Simulation summary

Calculations on the reaction HI* + O* → OH* + I* on Si-terminated hexagonal MoSi2(10-11) with r²SCAN+rVV10//rev-vdW-DF2 (remark: not checked against measurements; the surface itself rearranges) yield a reaction energy relative to isolated adsorbed species, without coadsorbate interactions of -1.63 eV.

Calculations on Pd on Si's site paired with one Si vacancy in Pd2Si [P-62m] with r2SCAN meta-GGA (remark: this method missed its lab check on diffusion in compounds; the crystal distorts easily, so it may depend on the cell) yield an E_f,eff (300 °C, stoichiometric composition) of 2.98 eV.